First-principles data

GGA-PBEsol run on RbCdAsBr₃Cl₃ [#1], in the RbCdSbBr₃Cl₃ lattice finished: average nearest-neighbor distance = 2.671 Å, average of the 6 shortest interatomic distances from the As site = 2.594 Å
r²SCAN run on TiSi₃C₄ [#160] finished: volume per atom = 11 Å^3/atom
r²SCAN+SOC run on Zr₃Nb₂MoN₆ [#156] finished: mean density of states in a window of roughly ±0.4 eV centred on EF = 0.386 states/eV per atom
r²SCAN run on SrPtCuZn [R3m], +1.6% uniaxial strain along [1-100] finished: minimum optical phonon frequency ω_min at the Γ point (imaginary modes negative) = 66.29 1/cm